Simulation summary

Calculations on rhombohedral ErHCl [#166] with r2SCAN+rVV10 yield a mean Er on-site force constant of 180 N/m, a mean H on-site force constant of 75 N/m and a mean Cl on-site force constant of 86 N/m.
With r2SCAN, we obtain for trigonal SrAg2S2 [#164] a mean Ag on-site force constant of 33 N/m, a mean Sr on-site force constant of 81 N/m and a mean S on-site force constant of 87 N/m.